## LuRh2Ni (P4/mmm, no. 123), with the lattice vectors of LuPt2Ni
PBEsol+DMFT results
max. long-lived d moment (PM state): 0.250 μB
maximum short-time (τ = 0) d-shell moment: 1.216 μB
quasiparticle mass enhancement: 1.458

## Ca2CrTaO6 (C2/m, no. 12)
PBEsol+DMFT results
max. long-lived d moment (PM state): 2.897 μB
maximum short-time (τ = 0) d-shell moment: 3.043 μB

## FeCoPt5 (R3m, no. 160)
PBEsol+DMFT results
max. long-lived d moment (PM state): 2.688 μB
maximum short-time (τ = 0) d-shell moment: 2.893 μB

## CrO2 (R3m, no. 160), with the lattice vectors of MoO2
PBEsol+DMFT results
max. long-lived d moment (PM state): 0.375 μB
maximum short-time (τ = 0) d-shell moment: 1.883 μB
quasiparticle mass enhancement: 1.841